Calculated properties

1. CH₃C(O)NCH₂* + O* → CH₃C(O)NCH* + OH* on Ru(10-15): RPBE//rev-vdW-DF2 (remark: not checked against measurements) ΔE_rxn (species adsorbed separately) 0.52 eV
2. diffusion of the Mo self-interstitial along the coincidence interface of tetragonal MoSi2(110) with Si-terminated 3C-SiC(111), 4:9 heterointerface supercell, azimuthal angle 0.1°, misfit strain of -2% and -2.3% accommodated in SiC: r²SCAN (remark: this method missed its lab check; an idealized interface; the defect's lowest form includes an antisite, and might come apart) segregation energy of the defect from the MoSi₂ lattice interior (negative = trapped at the boundary) -5.55 eV
3. OH-terminated amorphous InGaZnO₄ (6.9 OH nm⁻²), surface O atom (bonded to Zn and Ga, and to Si of the adsorbate; 0.5 Å below the adsorbate-free surface's top heavy atom) beside reacted Si2Cl6 (split into Cl5Si2 (on O) and Cl (on Ga)), at a coverage of 0.86/nm²: r2SCAN on r2SCAN+rVV10 geometries (remark: one small patch, and a learned potential made the glass; the surface is metastable, as it has a lower form; other products may be lower) Bader charge on O in the ground state -1.48 e, atoms-in-molecules (AIM) charge on O with the core vacancy present and its charge counted -0.89 e
4. HCl on Mo(110) with 8.9 preadsorbed Cl atoms per nm², slab area 1.12 × 10⁻¹⁴ cm² per cell: RPBE//rev-vdW-DF2 (remark: the same calculation in rev-vdW-DF2 missed its lab check on clean surfaces) chemisorption or physisorption energy (negative if bound) 0.08 eV
5. pyridine adsorbed on bare monoclinic HfO2(001), coverage 0.95 per nm², intact: HSE06-D3//r2SCAN+rVV10 (remark: the surface is metastable, as it has a lower form; a bond of the surface opens) E_slab+ads − E_slab − E_ads,free -2.26 eV
6. C₇H₆NO₄⁺ in water, singlet, protonated at carboxyl O ×2 and ring N; ligand, in any protonation state: dipicolinate: ωB97M-V/SMD//B3LYP-D4 with 12 explicit outer waters avg. total IAO charge on outer H₂O 0.30 e
7. aqueous cleavage of the Ga-O bond of [Ga(H2O)5-OH2]³⁺ by water, water ligand exchange in neat water with 3 additional explicit waters: LC-ωPBE-D3(BJ)/SMD//B3LYP-D4 (remark: this method missed its lab check; continuum solvation is poor at so high a charge; ωB97M-V's barriers on metals are below measured ones) ΔG‡ at 25 °C (maximum rise in G from the reactants or any prior minimum) 47.6 kJ mol⁻¹, log10 of the per-bond transition state theory rate in s⁻¹ at 25 °C in pure H2O 4.5
8. a free-standing (011) film of 8 cation layers cut from polar orthorhombic (Pca21) ZrO2, polar axis c, with 1 × (O replaced by 2 Cl) on each face per 38 Å² cell, faces named by its polarization as cut: r2SCAN+rVV10 (remark: not checked against measurements; the film left that phase as it relaxed, and what it became depends on the search) mean bond length of Cl bound to 1 cation (at the polarization's negative face) 2.38 Å, mean Bader charge of Cl bound to 1 cation (at the polarization's negative face) -0.64 e, ⟨M–Cl⟩ bond length of 2-coordinated Cl at the negative polar (P⁻) termination 2.72 Å, Bader charge averaged over Cl atoms bound to 2 cations on the face with negative polarization charge -0.71 e, ⟨M–O⟩ bond length of 3-coordinated O at the negative polar (P⁻) termination 2.09 Å, Bader charge averaged over O atoms bound to 3 cations on the face with negative polarization charge -1.29 e
9. ethylenediamine-mediated hydrolysis of the Si–O linkage in the SiO₂ model compound Si(OH)₂F-OSi(OH)₃ under aqueous conditions, microsolvated by 3 extra waters, 1 mol/L etchant, associative route, not the most favorable path found: ωB97M-V/C-PCM//B3LYP-D4 (remark: this method missed its lab check) ΔG‡ at 25 °C (maximum rise in G from the reactants or any prior minimum) 31.1 kJ mol⁻¹
10. gaseous ZnCl(NC4H8), name: chloro(pyrrolidino)zinc: ωB97M-V//ωB97X-D3(BJ) energy of the optimised cation relative to the vertically ionised molecule -0.40 eV
11. gas-phase reaction ZnH(hmds) → ZnH + hmds, hmds: bis(trimethylsilyl)amido: ωB97M(2)//PBE0-D3(BJ) (remark: not checked against measurements) bond dissociation enthalpy, ΔH_298 407.6 kJ mol⁻¹
12. bare Co(0001), MoO2Cl2 adsorbed on a full inhibitor layer of (dimethylamino)trimethylsilane (bound by SiMe3(NMe2) → SiC5H14N* + ½ H2; 2.0 per nm²), less one molecule per cell,, 1.47 nm² cell, gas at 10 Pa: transition-state theory on rev-vdW-DF2//r2SCAN+rVV10 (remark: not checked against measurements; with estimated vibrations) lg θeq for molecular adsorption at 400 °C, with no reactions considered 0.0
13. tetragonal (P42/nmc) ZrO2 with Al on 6.25% of the cation sites and W on 3.12% of the cation sites, stress-free, one quasi-random Zr29Al2WO64 cell: r²SCAN (remark: the same calculation in r2SCAN+rVV10 missed its lab check; the tetragonal cell is distorted, and is tetragonal only on average) ⟨ε^S⟩, static relative permittivity 40.8, lowest principal clamped static permittivity ε^S 18.7, middle eigenvalue of the static dielectric tensor at fixed strain 43.2, maximum principal value of the clamped static dielectric tensor (constant strain) 60.4
14. YCl₂(NCO)(g) dissociating to YCl₂(g) and NCO(g): PBE0-D3(BJ)//ωB97X-D3(BJ) (remark: not checked against measurements) BDE at 0 K 5.24 eV
15. adlayer of Cp on Sc/Si-terminated ScSi(010) (axes c < a < b), slab area 1.6 × 10⁻¹⁴ cm² per cell: r2SCAN+rVV10//rev-vdW-DF2 (remark: not checked against measurements; at best metastable in rev-vdW-DF2; a forced packing, past saturation; lies above a mixture of thinner and denser layers in rev-vdW-DF2) mean energy of formation per adsorbate from CH₄(g) and H₂(g) at 6.3 per nm² 6.68 eV
16. non-crystalline In–Ga–Zn oxide with [In]:[Ga]:[Zn] = 1:2:1, In atom (bonded to 5 O; 3.96 Å from the defect) at an O vacancy (charge 0; the missing O was bonded to 1 In, 2 Ga and 1 Zn; nearest metals Ga at 1.6 Å, In at 1.7 Å, Ga at 2.5 Å, Zn at 2.6 Å and In at 3.8 Å): r²SCAN (remark: not checked against measurements; a learned potential made the glass; with the core hole its sign may differ) initial-state In 1s binding energy relative to the average for indium in the defect-free film -0.01 eV, change in the atom's initial-state In 1s binding energy on introducing the defect -0.04 eV
17. Ga on As's site near the interface of pseudomorphic Al0.25Ga0.75As on GaAs(001), 4.9 Å into the Al0.25Ga0.75As from interface 1, at a site bonded to 1 Al + 3 Ga: TASK (remark: one site in one model; the same calculation in HSE06 missed its lab check) energy of the 0/-1 transition level relative to the valence-band edge of GaAs 0.33 eV, energy of the -1/-2 transition level relative to the valence-band edge of GaAs 0.69 eV
18. a-SiO₂ surface covered with fluorine at 4.1 atoms/nm², reaction MoCl5 → MoCl4* + Cl* (opening one of the surface's Si-O bonds), cell footprint 1.45 nm², gas pressure set to 10 Pa: transition-state theory on HSE06-D3(BJ)//r2SCAN+rVV10 (remark: r2SCAN+rVV10 missed its lab check on sticking probabilities; one patch of a glass that a learned potential made; the slab has a lower form; with estimated vibrations) common logarithm of the forward reaction rate coefficient (per second, from the adsorbed state) at 250 °C -1.3
19. aluminum-doped HfO₂/SiO₂ on (001) silicon, O atom (bonded to 2 Si at 1.59 to 1.66 Å with an angle of 150°; 3.3 Å from the defect's centre; 1.0 Å into the amorphous SiO2 from the Si/SiO2 interface at the channel's upper face) at a Si dangling bond (backed by three Si) (charge -1; 0.3 Å into the Si from the Si/SiO2 interface at the channel's upper face) in a stack: r2SCAN ΔSCF on HSE06 geometries (remark: atoms' shifts narrowly missed their lab check; one small model of the interface) ΔBE (O 1s, same atom, with defect minus without) -0.52 eV
20. gaseous OsO3F, name: fluorotrioxoosmium: PBE0-D3(BJ)//ωB97X-D3(BJ) (remark: not checked against measurements) ionization energy without geometry relaxation 10.25 eV, first adiabatic ionization energy 9.59 eV, VEA 2.37 eV, electron affinity (adiabatic) 3.05 eV, first VDE of the corresponding monoanion 3.93 eV
21. Si(100)-(2×1):H with H–Si–Si–H dimers, Hf atom (in Br3Hf; bonded to 3 Br, and to Si of the surface) of the adsorbed product of the step Si-H* + HfBr4 → Si-HfBr3* + HBr, at a coverage of 0.85/nm²: PBEsol ΔSCF on r2SCAN+rVV10 geometries (remark: not checked against measurements; the product may have lower forms; less sure, as electrons probably drifted into a level that the hole pulls down; less sure for a transition metal in a compound) Hf 4f7/2 CLS relative to Hf coordinated to 4 Br in an isolated HfBr₄ molecule -2.28 eV
22. reaction Ni(acac)* + H* → Ni* + Hacac* on Ni/Si-terminated NiSi(111), Hacac: acetylacetone (enol), acac: acetylacetonate: RPBE//rev-vdW-DF2 (remark: the barrier may be far too high, as the path may not begin at the reactant's lowest pose) activation barrier with respect to the separately adsorbed reactants 1.37 eV
23. hydrogen-free silicon oxycarbide glass with 9 atomic percent carbon (simulated as Si₄₂C₁₀O₆₄), one CH4 molecule, TS geometry, bottleneck site of one supercell, within a ring formed by 12 Si, 1 C and 11 O atoms, centred 2.7 Å from the closest atom of the undistorted network, shortest contact H···O = 2.16 Å: r2SCAN+rVV10 (remark: the glass is a bond-switching model) highest harmonic frequency of the guest (host atoms fixed) 3230 cm-1, guest harm. vib. freq. (2nd highest, glass fixed) 3150 cm-1, harmonic wavenumber ν̃ of the 3rd highest guest mode in a rigid glass matrix 3130 cm-1, harmonic vibrational frequency of the guest's 4th highest mode with the glass atoms frozen 3030 cm-1, harmonic vibrational frequency of the guest's 5th highest mode with the glass atoms frozen 1560 cm-1, harmonic vibrational frequency of the guest's 6th highest mode with the glass atoms frozen 1550 cm-1
24. Ga-Zn-O in the amorphous phase (Ga:Zn at. ratio 5:1), O vacancy (charge +1; the missing O was bonded to 3 Ga and 1 Zn; nearest metals Ga at 1.7 Å, Ga at 2.1 Å, Ga at 2.1 Å, Zn at 2.7 Å and Ga at 3.5 Å): r²SCAN (remark: not checked against measurements; a learned potential made the glass; this form is never the stable one in HSE06) overall ESR hyperfine broadening from In, Ga and H nuclei (standard deviation σ) 63.7 mT, residual In, Ga and H hyperfine-induced ESR width without the dominant nucleus (SD of the full spectrum about its centre) 9.4 mT, spin-density participation ratio normalised to a cell of about 170 atoms 0.044
25. CuAl₂ [I4/mcm, no. 140], freestanding (110) thin film (t = 1.84 nm), 17-atomic-layer slab with two Al-terminated surfaces, each cleaved 1.35 Å above the underlying Al layer: RPBE on rescaled r2SCAN geometries N(EF) 0.394 states/(eV atom)
26. SiH₃Cl* → SiH₃* + Cl* on W(110): harmonic transition-state theory on r2SCAN+rVV10//rev-vdW-DF2 (remark: the same calculation in rev-vdW-DF2 missed its lab check on barriers; it probably has a faster way to split; only an estimate, as no saddle converged) log10 of the forward rate coefficient in s⁻¹ at 200 °C 9.8, log10 of the forward rate coefficient in s⁻¹ at 300 °C 10.4, log10 of the forward rate coefficient in s⁻¹ at 400 °C 10.8, log10 of the site-normalized backward rate constant in s⁻¹ at unit coverages, 300 °C 3.3, log10 of the reaction probability per gas-surface collision at 300 °C 0.0
27. clean Ru(0001) surface versus an a-Al₂O₃ surface with 7.2 OH groups per nm², initial uptake of tricarbonyl(trimethylenemethane)ruthenium after the inhibitor butylphosphonic acid (100 Pa; a layer with a one-molecule gap in each cell wherever it stays), at 10 Pa precursor: transition-state theory on r2SCAN+rVV10 (no better than guessing on published processes) (remark: this method missed its lab check on sticking probabilities; first steps on ideal surfaces, not a film's selectivity; one patch of a glass that a learned potential made; the slab has a lower form; this approach missed its lab check on selectivity; uptake on Ru(0001) is rough) orders of magnitude by which uptake on Ru(0001) is faster than on Al₂O₃ at 150 °C -3.8
28. the reaction TaCp(CO)3* → Ta(CO)3* + (Cp)* on Al-terminated Al3Ta(110): optB88-vdW//rev-vdW-DF2 (remark: this method puts whole depositions too far uphill) ΔE_rxn (species adsorbed separately) 0.18 eV
29. isolated system of one neutral zinc atom and one neutral xenon atom, lowest potential curve found, separated-atom asymptote set to zero: scalar-relativistic ωB97M-V (remark: not checked against measurements) interaction energy ΔE_int at 3.5 Å 0.046 eV, interaction energy ΔE_int at 3.75 Å 0.005 eV
30. beta-Ga2O3 [C2/m], Cu on Ga's site, on the Ga site with 6 O neighbours at a mean 2.00 Å, net spin 3 μB at charge +1 and 2 μB at charge 0: HSE06 (remark: the host also self-traps holes; such energies were too low in their lab check) vertical photoionization energy for hole emission from charge state +1 1.58 eV
31. NbAs [I41md], free-standing 0.68 nm thick (112) film, 6 atomic layers, unlike faces with the top one Nb-terminated: RPBE on rescaled r2SCAN geometries (remark: functionals differ widely on its moments) maximum magnetic moment per atomic site 0.83 μ_B, min. on-site moment μ_min (negative if antiparallel to μ_max) -0.02 μ_B, sum of local magnetic moments per 12-atom cell 2.90 μ_B
32. gaseous N,N'-diisopropyl-N'',N''-dimethylguanidine (Hguan), C atom (bonded to 3 H and C; C-C 1.53 Å; one of 2 alike), single molecule in vacuum: r2SCAN ΔSCF on r2SCAN+rVV10 geometries binding energy Eb of the carbon 1s level with respect to the vacuum level on a scale anchored to one measured peak 290.35 eV, C 1s CLS relative to C coordinated to 4 H in an isolated CH₄ molecule -0.49 eV, initial-state component of the C 1s binding energy shift with respect to C coordinated by 4 H atoms in gaseous CH₄ 0.33 eV, screening term in ΔEB(C 1s) relative to C bound to 4 H in CH₄(g) -0.82 eV